Calculated properties

Q: What does ωB97M-V//r2SCAN+rVV10 give for acetylacetone (enol) adsorbed on hydroxylated monoclinic ZrO2(-111), with 2.3 terminal OH, 2.3 bridging OH and 2.3 H2O per nm² (coverage 0.75 per nm², reacted: split into C5H7O2 (on Zr) and H (on O), 1 O-H bond opened) (remark: not checked against measurements; other products may be lower)?
A: The ΔE_ads, reactive, from the gas phase (exothermic < 0) is -1.55 eV.